S on C's site in 3C-SiC (space group F-43m) (charge +2, no free-carrier scattering, 1e20 defects/cm³) was studied in PBEsol (partly with r2SCAN force constants) + T-matrix and Boltzmann transport (remark: the same calculation in r2SCAN missed its lab check on dopants that give free carriers; the defect's scattering is probably a little low; may not be converged in the phonon mesh), where its lattice thermal conductivity at 300 K (with only the defect's force-constant change) equals 345 W/(m K).
Within r2SCAN+rVV10, WF6 precursor or reactant on an unpassivated α-MoO3(010) surface (molecular adsorption, coverage 0.77 nm⁻²) (remark: not checked against measurements) is found to have an adsorption energy (negative if bound) of -0.40 eV.
Within ωB97M-V//ωB97X-D3(BJ), the reactant complex of the gas-phase insertion MoCl5 + SiH2 → Mo(SiH2Cl)Cl4 (doublet) (remark: not checked against measurements) is found to have an enthalpy at 298 K relative to the separated reactants of -127.6 kJ/mol.
solid C2H10BN (SMILES [BH3-][NH+](C)C) (molecular crystal, space group P21/c, Z = 4 in the primitive cell) was studied in rev-vdW-DF2, where its mean B-N bond length equals 1.598 Å, its shortest intermolecular B-H contact equals 2.33 Å, its shortest intermolecular H-H contact equals 1.86 Å and its shortest intermolecular N-B contact equals 3.36 Å.
Within HSE06-D3(BJ)//r2SCAN+rVV10, the reaction O-H* + HfI4 → O-HfI3* + HI at a full inhibitor layer of ethanol (bound by EtOH + OH* → C2H5O* + H2O; 5.9 per nm²), less one molecule per cell, on amorphous HfO2 surface with an OH density of 6.7 nm⁻² (lateral cell area: 1.19 nm²) (remark: not checked against measurements; a lower path may exist; an unconfirmed saddle; one patch of a glass that a learned potential made) is found to have a transition-state energy (relative to the separated reactants) of 0.19 eV, an activation barrier (from the adsorbed state) of 1.37 eV and a shift of the transition-state energy by the inhibitor (inhibited less uninhibited surface, each at its best site) of 2.80 eV.
Within PBE0-D3(BJ)/SMD//B3LYP-D4, the aqueous cleavage of the Si-O bond of Si(OSi(OH)3)F2-OSi(OH)3 (a cluster model of SiO2) by HF (explicit solvation by 3 further H2O, 1 mol dm⁻³ etchant, by an associative mechanism) (remark: this method missed its lab check; the change with temperature is unreliable) is found to have a log10 of the Eyring rate per bond in s⁻¹ (80 °C, 1 mol/L of etchant) of 5.9.
wurtzite GaN with Sr on 8.33% of the cation sites and Ge on 8.33% of the cation sites (stress-free, one quasi-random Ga40Sr4Ge4N48 cell, single domain) was studied in HSE (remark: the same calculation in r2SCAN+rVV10 missed its lab check), where its piezoelectric constant d33 equals 3.1 pm/V, its piezoelectric constant d31 equals -1.5 pm/V, its piezoelectric constant d15 equals -3.9 pm/V and its piezoelectric constant d33,f of a clamped film (along c) equals 2.23 pm/V.
An O atom (bonded to 2 In and 2 Zn; 3.31 Å from the defect) at an O vacancy holding two H (charge +2; as one H on metal and a hydroxyl; the missing O was bonded to 1 In, 1 Ga and 1 Zn; nearest metals Ga at 1.8 Å, In at 2.4 Å, Zn at 2.5 Å, Zn at 3.0 Å and Ga at 3.6 Å) in amorphous InGaZnO4 was studied in LAK on r2SCAN geometries (remark: such values missed their lab check; a learned potential made the glass), where its quadrupole coupling C_Q of ¹⁷O equals 2.18 MHz.
Within optB88-vdW//rev-vdW-DF2, the splitting of Co(CO)3(NO)* into Co(CO)3* and NO* on the silicon-terminated (111) face of CoSi2 already carrying 2.7 adsorbed oxygen atoms per square nanometer (simulation cell of 1.12 nm² in the surface plane) (remark: the same calculation in rev-vdW-DF2 missed its lab check on clean surfaces' barriers; the surface itself rearranges; DFT didn't follow the whole path) is found to have an activation barrier from the adsorbed reactant of 0.72 eV, a reverse activation barrier from the separately adsorbed products of 2.72 eV and an energy of the transition state relative to the gas-phase reactant of 0.06 eV.
Within B2GP-PLYP-D3(BJ)//ωB97X-D3(BJ), the gas-phase dissociative electron attachment e⁻ + Zr(CF3)(OMe)3 → Zr(CF3)(OMe)2⁻ (rearranged) + OCH3 (remark: not checked against measurements) is found to have a thermochemical threshold energy at 0 K of 1.95 eV.
Within PBEsol + Boltzmann transport with a constant mean free path, YRu2P2 (space group I4/mmm) (crystal structure from r2SCAN) (remark: the same calculation in r2SCAN missed its lab check) is found to have an apparent carrier density from the size of the mean Hall coefficient at 295 K of 1.55 ×10²² cm⁻³ and a Hall mobility at 295 K per nm of mean free path of 2.55 cm²/(V s).
Within B3LYP-D4/C-PCM, the third transition state in the aqueous cleavage of the Si-Si bond of Si(SiH3)(OH)2-SiH3 (a cluster model of silicon) by OH⁻ (3 further explicit waters, etchant at 1 mol/L, associative path; at this point: H transfer) is found to have a Si-Si distance (bond to the leaving group) of 4.084 Å and a magnitude of the imaginary frequency of 1021 cm-1.
An inhibitor layer of imidazole (bound by imidazole → C3H3N2* + ½ H2) on clean tungsten (110) surface (lateral cell area: 1.48 nm²) was studied in rev-vdW-DF2//r2SCAN+rVV10 (remark: r2SCAN+rVV10 missed its lab check on layers' densities and losses), where its saturation coverage (until sites run out or further molecules gain over 2.0 eV less than the first) equals 6.1 molecules per nm².
Within scalar-relativistic r2SCAN, an isolated neutral Al–W atom pair (lowest-energy electronic state found) is found to have an energy of the next electron configuration found above the lowest (1.8 Å apart) of 0.13 eV, an energy of the next electron configuration found above the lowest (2 Å apart) of 0.25 eV, an energy of the next electron configuration found above the lowest (2.2 Å apart) of 0.10 eV and an energy of the next electron configuration found above the lowest (2.4 Å apart) of 0.27 eV.
the reaction Rh(chd)* + O* → Rh(cyclo[CH2CHCHCHCHCH])* + OH* on Rh(211) (chd: 1,3-cyclohexadiene) was studied in RPBE//rev-vdW-DF2, where its activation barrier from the separately adsorbed reactants equals 1.08 eV.
TiCl4 on the clean WC(0001) surface, W-terminated (coverage 1.14 per nm², reacted: split into TiCl2 (on W) and 2 × Cl (on W), 2 Ti-Cl bonds opened) was studied in rev-vdW-DF2 (remark: the same calculation in r2SCAN+rVV10 missed its lab check; other products may be lower), where its reactive adsorption energy from the gas (negative if exothermic) equals -3.75 eV.
An O atom (bonded to 3 In and 1 Zn at 1.94 to 2.33 Å) in amorphous In-Ga-Zn-O (In:Ga:Zn = 3:1:2) (sample 1, generated by quenching, no defect introduced) was studied in r2SCAN with semicore states (remark: such values missed their lab check; a learned potential made the glass), where its quadrupole coupling C_Q of ¹⁷O equals 1.71 MHz.
an isolated neutral Ir–Hg atom pair (lowest-lying state found, unrestricted orbitals) was studied in scalar-relativistic r2SCAN, where its net number of unpaired spins (0.5 Å apart) equals 1, its net number of unpaired spins (0.6 Å apart) equals 1, its net number of unpaired spins (0.7 Å apart) equals 1, its net number of unpaired spins (0.8 Å apart) equals 1, its net number of unpaired spins (0.9 Å apart) equals 1 and its net number of unpaired spins (1 Å apart) equals 1.
the gas-phase dissociative electron attachment e⁻ + SiCl2(OtBu) → SiCl(OtBu) + Cl⁻ was studied in PBE0-D3(BJ)//ωB97X-D3(BJ) (remark: not checked against measurements), where its thermochemical threshold energy at 0 K equals -0.61 eV.
Al in the fcc-Cu Σ9(111)/(-1-15)[1-10] asymmetric tilt GB (one Cu atom replaced by solute per 1.00 nm² of GB, 1.2 Å from the boundary plane) was studied in r²SCAN (remark: this method missed its lab check), where its segregation energy from a substitutional site in bulk Cu (negative if bound) equals -0.03 eV.
Substitutional antimony (Sb_C) in C (space group Fd-3m) (lowest formation energy configuration for each q) was studied in DD-r2SCAN, where its relaxation volume (charge +1, Fermi level at the valence band top) equals 16.9 Å³, its relaxation volume (charge +1, Fermi level at the conduction band bottom) equals 17.7 Å³, its slope of the formation energy with tensile biaxial strain in the (001) plane (charge +1, Fermi level at the valence band top) equals -882 meV/% and its slope of the formation energy with tensile strain under uniaxial stress along [110] (charge +1, Fermi level at the valence band top) equals -436 meV/%.
The reaction [C4H9S]* + HfCp(OMe)3 → OMe* + [C4H9S]Hf(C5H5)(OMe)2 (HfCp(OMe)3 = (cyclopentadienyl)trimethoxohafnium) at a full inhibitor layer of butanethiol (bound by BuSH → C4H9S* + ½ H2; 5.7 per nm²), less one molecule per cell, on clean ruthenium (0001) surface (1.57 nm² periodic slab, gas held at 10 Pa) was studied in transition-state theory on r2SCAN+rVV10 (remark: not checked against measurements; from a constrained structure, not a true saddle; the separated products may be too high; the true top may be higher; with estimated vibrations), where its log10 of the net rate per site in s⁻¹, ignoring competing reactions (150 °C) equals -29.8, its log10 of the net rate per site in s⁻¹, ignoring competing reactions (250 °C) equals -25.3 and its log10 of the net rate per site in s⁻¹, ignoring competing reactions (350 °C) equals -22.2.
SiCl2F2* on Ni/Si-terminated NiSi(111) was studied in detailed balance with unit sticking on optB88-vdW//rev-vdW-DF2 (remark: the same calculation in rev-vdW-DF2 missed its lab check on binding energies), where its log10 of the desorption rate constant in s⁻¹ (200 °C) equals 12.0, its log10 of the desorption rate constant in s⁻¹ (300 °C) equals 12.6 and its log10 of the desorption rate constant in s⁻¹ (400 °C) equals 13.0.
HCl on Si-terminated TiSi(210) (b < c < a setting) was studied in detailed balance with unit sticking on r2SCAN+rVV10//rev-vdW-DF2 (remark: the same calculation in rev-vdW-DF2 missed its lab check on binding energies), where its log10 of the desorption rate constant in s⁻¹ (200 °C) equals 9.5, its log10 of the desorption rate constant in s⁻¹ (300 °C) equals 10.3 and its log10 of the desorption rate constant in s⁻¹ (400 °C) equals 10.8.
N_O in amorphous In-Ga-Zn-O (In:Ga:Zn = 10:1:1) (at an O site with original In–O bond lengths of 2.07, 2.10 and 2.16 Å) was studied in r²SCAN (remark: a learned potential made the glass; not checked against measurements, and a related check on crystals missed; the RPA puts such levels lower in energy; one site in one model; in a larger cell the conduction band may take its electrons), where its transition level below conduction band (+1/-1) equals 0.07 eV.
Within CCSD(T)//ωB97X-D3(BJ), gaseous CI2 (name: diiodomethylene) (remark: not checked against measurements) is found to have a vertical electron affinity of 1.83 eV, an adiabatic electron affinity of 2.18 eV and an anion vertical detachment energy of 2.28 eV.
Within CCSD(T)//PBE0-D3(BJ), the gas-phase reaction SiMe3(SiCl3) → SiMe3 + SiCl3 is found to have a bond dissociation enthalpy at 298 K of 347.8 kJ/mol.
Within r²SCAN, an In atom (neighbours O at 2.07, 2.10 and 2.14 Å; nearest metal Ga at 2.98 Å; 2.22 Å from the defect) with the most spin in its sphere at an O vacancy holding one H (charge 0; as H on metal; the missing O was bonded to 2 In and 2 Ga; nearest metals Ga at 1.9 Å, Ga at 2.1 Å, In at 2.2 Å, In at 2.6 Å and Ga at 3.4 Å) in amorphous In-Ga oxide (In:Ga = 2:1) (remark: a learned potential made the glass; it may ionize in a larger cell; this form is never the stable one in HSE06) is found to have a net s spin on the atom (in its PAW sphere) of 0.139 electrons, a net p spin on the atom (in its PAW sphere) of 0.076 electrons and a net d spin on the atom (in its PAW sphere) of 0.008 electrons.
the gas-phase oxidative addition WCp2 + H2 → WH2Cp2 was studied in transition-state theory with Eckart tunneling on r2SCAN-D4//ωB97X-D3(BJ) (remark: the same calculation in ωB97M-V missed its lab check on rates; spin-contaminated; needs a change of spin, so may be far slower; may be far slower at low pressure; strong spin-orbit coupling is left out), where its log10 of the rate constant in cm³ molecule⁻¹ s⁻¹ (100 °C, singlet path, high-pressure limit) equals -17.5, its log10 of the rate constant in cm³ molecule⁻¹ s⁻¹ (200 °C, singlet path, high-pressure limit) equals -16.2, its log10 of the rate constant in cm³ molecule⁻¹ s⁻¹ (300 °C, singlet path, high-pressure limit) equals -15.3 and its log10 of the rate constant in cm³ molecule⁻¹ s⁻¹ (400 °C, singlet path, high-pressure limit) equals -14.6.
Within HSE06 ΔSCF, a Ga atom (bonded to 3 O at 1.83 to 1.98 Å and 1 N at 1.89 Å; bonded to the added N; 3.9 Å into the amorphous InGaZnO4 from the interface) at an O vacancy with added N (charge -1; 2.5 Å into the amorphous InGaZnO4 from the interface) in a stack of Al2O3 on InGaZnO4 (both amorphous) (remark: atoms' shifts narrowly missed their lab check; one small model of the interface; includes a wider rearrangement of the stack) is found to have a core-level Ga 2p binding-energy shift (relative to the same atom without the defect) of -0.67 eV.
Within r²SCAN, an additional F atom in a-Ti35Al15N50 (in one cell, at the highest saddle of the easiest endless path, with nearby atoms Al 1.82, Ti 2.06, Ti 2.26, Ti 2.30, Ti 2.49, Ti 2.60 Å away) (remark: a learned potential made the glass) is found to have an imaginary vibrational frequency of F in the fixed host (lowest of three modes) of 122 cm⁻¹, a vibrational frequency of F in the fixed host (middle of three modes) of 367 cm⁻¹ and a vibrational frequency of F in the fixed host (highest of three modes) of 532 cm⁻¹.
the Σ9 (111)/(-1-15)[1-10] asymmetric tilt grain boundary in rock-salt TaC was studied in r²SCAN, where its shortest C-C distance equals 1.50 Å, its shortest C-Ta distance equals 2.03 Å and its shortest Ta-Ta distance equals 2.89 Å.